Simulation summary

With DFT-PBE, we obtain for a MoW2Si6(001) slab [C2/m, no. 12] (slab thickness = 4.5 Å) a vacuum work function of 4.69 eV.
With DFT-PBEsol, we obtain for substitutional platinum on the iridium site in A15 IrTi3 (1/8 substitution) a ΔE_sub of -0.35 eV.
Calculations on substitutional manganese on the chromium site in CrNbN [P4/nmm, no. 129] (1/8 substitution) with DFT-PBEsol (remark: doubtful: it includes the strain energy of another functional's geometry) yield a ΔE_sub of 0.17 eV.
Calculations on TiGe2O6 [C2, no. 5] with DFT-PBEsol yield an average volume per atom of 15.2 Å³ per atom.
Calculations on an YB12(001) slab [Fm-3m, no. 225] (slab thickness = 7.5 Å) with DFT-PBEsol yield a N(E) within ~0.2 eV of EF of 0.308 states/eV per atom.
Calculations on NbTaCr2O8 [Imm2, no. 44] with DFT-PBEsol yield a ΔHf of -2.48 eV per atom.
Calculations on a (001)-oriented surface of guanajuatite (Bi2Se3) (slab thickness = 17.1 Å) with HSE06@PBE yield a calculated direct gap Eg,dir of 1.674 eV. Measurements on bulk Bi2Se3 (tetradymite, R-3m) find a band gap of 0.27 eV (298 K).
Calculations on Zr3Ge3N8 [C2] with DFT-PBE yield an average volume per atom of 13.0 Å³ per atom.
Calculations on MoTaW8Nb4 [Amm2, no. 38] with PET-OMat-S (machine-learned potential) yield an average volume per atom of 16.8 Å³ per atom.
Calculations on neutral interstitial copper in WNbSe3Te [P3m1, no. 156] (24-atom supercell, referenced to the pure elements) with DFT-r2SCAN (remark: doubtful: it includes the strain energy of another functional's geometry) yield a defect formation enthalpy ΔHf of 0.51 eV.
Calculations on an alpha-MoGe2(001) slab (slab thickness = 8.5 Å) with optB86b-vdW (remark: doubtful: it includes the strain energy of another functional's geometry) yield a surface energy per unit area of 2.49 J/m2.
With optB88-vdW, we obtain for a sheet of Bi2SSeTe [R3m] (2 layers) (remark: doubtful) an IP of 5.08 eV.
With rev-vdW-DF2, we obtain for a rock-salt ZrN(001) slab (slab thickness = 4.6 Å) a N(E) within ~0.2 eV of EF of 0.492 states/eV per atom.
With DFT-PBEsol, we obtain for AlInPAs [P3m1, no. 156] a calculated direct gap Eg,dir of 0.802 eV.
Calculations on the (10-11) surface of Ta2NbC3 [P-62m] (5.0 Å film) with DFT-PBEsol yield an average nearest-neighbour interatomic distance of 2.032 Å, a slab thickness between the outermost nuclei of 4.245 Å and a minimum nearest-neighbour distance of 1.990 Å.
With DFT (LDA), we obtain for a SnHfO4(100) slab [Cmmm, no. 65] (slab thickness = 10.2 Å) an IP of 7.57 eV.
With DFT-PBE, we obtain for Zr2SrBaO6 [Fm-3m, no. 225] (remark: doubtful) a hole effective mass (harmonic mean over directions) of 1.264 m_0.
Calculations on Zn substituting for In in AgInAsCl [P3m1] (11.1% Zn) with DFT-r2SCAN yield an a of 4.232 Å, a unit-cell edge length c of 7.105 Å, an average bond length at the dopant site (4 nearest neighbors) of 2.421 Å and a relative change in mean atomic volume of -1.922 %.
Calculations on ordered PdGe0.5Si0.5 [Pmn21, no. 31] with PET-OMAD-S (machine-learned potential) yield a lowest q = 0 optical phonon frequency ν_opt (minus sign if imaginary) of 94.60 cm^-1.
Calculations on a Ga3P2As(11-20) slab [P3m1, no. 156] (slab thickness = 7.8 Å) with DFT (LDA) yield a calculated bandgap of 1.08 eV.
With rev-vdW-DF2+U, we obtain for GdPt3 [Pm-3m] a magnetic moment of 1.76 μB per atom.
With DFT (LDA), we obtain for a NiCo2Si6(11-20) slab [P-3m1, no. 164] (slab thickness = 7.5 Å) a surface energy per unit area of 1.94 J/m2.
With DFT (LDA), we obtain for low quartz (SiO2) an a of 4.878 Å, a unit-cell edge length c of 5.381 Å, a mass density of 2.699 g/cm3, an average nearest-neighbour interatomic distance of 1.613 Å and an avg. distance from Si to its 4 NNs of 1.616 Å. Experimentally, it has a = 4.91, c = 5.371 Å (α-quartz, polycrystal, natural mineral in ore, XRD Rietveld refinement) and a density of 2.6 g/cm³ (quartz, citrine variety).
With DFT-r2SCAN, we obtain for neutral tellurium on the molybdenum site (next to 2 Mo, 1 Se and 5 Te) in a sheet of Mo4SSeTe6 (24-atom supercell) (remark: doubtful) a vacuum work function of 4.80 eV.